Within r2SCAN meta-GGA, AgIrPr2 [P2_1/m, No. 11] (non-spin-polarized) is found to have an average volume per atom of 25.4 Å³/atom.

Within r2SCAN+U, Bi4FeGa3O12 [R3c, No. 161] is found to have an average volume per atom of 12.2 Å³/atom.

BaTi4O9 [Pmmn] was studied in HSE06 hybrid DFT, where its average volume per atom equals 12.4 Å³/atom.

Within r2SCAN meta-GGA, CuFS4Zn4 [P2_13, No. 198] is found to have an average volume per atom of 18.9 Å³/atom.